Computed values

## Ru_Al substitutional defect at the (101) symmetric [010]-tilt grain boundary in θ-CuAl2, areal solute density 1/0.92 nm⁻²
RPBE results
remark: not checked against measurements; a lower structure of the clean boundary exists
energy of the solute at its most stable segregation site minus that on a substitutional site in bulk CuAl2: -0.68 eV